- Nb$_{6}$PtSn (space group Pm$\bar{3}$): r2SCAN perceptual lightness L* 84, a* coordinate in CIELAB color space 0.00, b* coordinate in CIELAB colour space 3, chroma in the CIE L*a*b* colour space 3
- SrSn$_{2}$Ge$_{2}$ (space group P$\bar{3}$m1): r2SCAN perceptual lightness L* 81, a* coordinate in CIELAB color space -1, b* coordinate in CIELAB colour space -2, chroma in the CIE L*a*b* colour space 3
- BaSrZn (space group I4mm): r2SCAN perceptual lightness L* 83, a* coordinate in CIELAB color space -1, b* coordinate in CIELAB colour space 14, chroma in the CIE L*a*b* colour space 14
- Ti$_{2}$CoNi$_{9}$ (space group P4/mmm): r2SCAN perceptual lightness L* 84, a* coordinate in CIELAB color space 1, b* coordinate in CIELAB colour space -2, chroma in the CIE L*a*b* colour space 2
- Ca$_{3}$Cu$_{2}$Sn$_{3}$ (space group C2/m): r2SCAN perceptual lightness L* 78, a* coordinate in CIELAB color space 6, b* coordinate in CIELAB colour space 3, chroma in the CIE L*a*b* colour space 7
- Ag$_{3}$Au$_{3}$Sn$_{2}$ (space group C2/m): r2SCAN perceptual lightness L* 87, a* coordinate in CIELAB color space 0.00, b* coordinate in CIELAB colour space 1, chroma in the CIE L*a*b* colour space 1
- Ti$_{2}$Pd$_{2}$In (space group P4$_{2}$/mnm): r2SCAN perceptual lightness L* 82, a* coordinate in CIELAB color space -2, b* coordinate in CIELAB colour space 6, chroma in the CIE L*a*b* colour space 7
- Ag$_{6}$AuGe (space group Amm2): r2SCAN perceptual lightness L* 89, a* coordinate in CIELAB color space 0.00, b* coordinate in CIELAB colour space 3, chroma in the CIE L*a*b* colour space 3
- Sr$_{2}$Pd$_{6}$GeSb (space group C2/m): r2SCAN perceptual lightness L* 76, a* coordinate in CIELAB color space 0.00, b* coordinate in CIELAB colour space -1, chroma in the CIE L*a*b* colour space 1
- Ni$_{5}$RhIn$_{3}$Sn$_{3}$ (space group Pmm2): r2SCAN perceptual lightness L* 77, a* coordinate in CIELAB color space 3, b* coordinate in CIELAB colour space 13, chroma in the CIE L*a*b* colour space 13
- HfNiPt (space group P4/nmm): r2SCAN perceptual lightness L* 84, a* coordinate in CIELAB color space -1, b* coordinate in CIELAB colour space 1, chroma in the CIE L*a*b* colour space 1
- La2GaBi4 (space group P-4m2): r²SCAN+rVV10 perceptual lightness L* 77, a* coordinate in CIELAB color space 3, b* coordinate in CIELAB colour space 1, chroma in the CIE L*a*b* colour space 3